Computed values

According to r2SCAN on r2SCAN+rVV10 geometries, a free-standing (001) slab of monoclinic (P21/c) HfO2 with 6 cation layers (2×1 cell, bare, doped with 1 La for Hf and 1 interstitial H per 53 Å² cell, dopants in the second cation layer) (remark: the same calculation in r2SCAN+rVV10 missed its lab check; includes a lasting rearrangement of the host; includes a move of the H to the surface) has a ΔE_seg referenced to the film's central layers (negative if exothermic) of -0.712 eV per La.

At the r2SCAN on r2SCAN+rVV10 geometries level, a free-standing (101) film of 6 cation layers cut from tetragonal (P42/nmc) Hf0.5Zr0.5O2 (indexed on a 3.6 × 3.6 × 5.2 Å cell, Hf and Zr in alternate planes, bare, doped with 2 La for Hf and 1 O vacancy per 45 Å² cell, dopants in the second cation layer) (remark: the same calculation in r2SCAN+rVV10 missed its lab check; the doped film is only metastable; includes the doped film's leaving its phase with the dopants in the middle) shows a ΔE_seg referenced to the film's central layers (negative if exothermic) of 0.019 eV per La.

According to LDA on r2SCAN+rVV10 geometries, a Pca2_1 ZrO2 (100) slab in vacuum (6 cation layers) (polar axis c, 1×2 cell, bare, doped with 1 La for Zr and 1 interstitial H per 51 Å² cell, dopants in the outermost cation layer) (remark: the same calculation in r2SCAN+rVV10 missed its lab check; the doped film is only metastable) has a ΔE_seg referenced to the film's central layers (negative if exothermic) of -2.347 eV per La.